Simulation summary

[ωB97X-D3(BJ)] gaseous FeH2(CO)⁻, quartet, anion of: carbonyldihydridoiron: Fe-H distance (center to ligand) = 1.712 Å, Fe-C distance = 1.816 Å, smallest C-Fe-H angle = 115 degrees, largest C-Fe-H angle = 116 degrees, H-Fe-H angle = 129 degrees